First-principles data

a-HfO<sub>2</sub> with F coverage of 6.7 nm⁻², surface Hf atom (bonded to 5 O and F, and to C of the adsorbate; 3.3 Å below the adsorbate-free surface's top heavy atom) beside intact adsorbed GaMe3, adsorbate coverage of 0.84 per nm² / PBEsol ΔSCF on r²SCAN+rVV10 geometries (remark: its lab check passed, but had no case like this; one small patch, and a learned potential made the glass; the surface is metastable, as it has a lower form; its calibration, in a metal, may not carry over; less sure for a transition metal in a compound) / binding energy E<sub>b</sub> of the hafnium 4f7/2 level with respect to the vacuum level of the surface without adsorbates (calibrated to one measured line) 22.26 eV